compound	symmetry	case	functional	remark	result	experiment
Ge3Si2	R-3m	neutral Ge vacancy (next to 4 Si), 30-atom cell, Ge-rich	r²SCAN	doubtful: it includes the strain energy of another functional's geometry	energy of formation 3.98 eV	-
rhombohedral C	No. 166	two-dimensional crystal, 4L	vdW-DF-C09	-	cleavage energy 0.59 J/m2	-
L11 NiCu	R-3m	(10-10) surface, 5.0 Å film	EAM (force field)	-	surface energy 1.83 J/m2	-
rock-salt NaCl	Fm-3m	(110) surface, 6.0 Å film	r²SCAN	doubtful: it includes the strain energy of another functional's geometry	surface energy 0.41 J/m2	NaCl (Fm-3m): surface energy 0.3 J/m² (in air, splitting)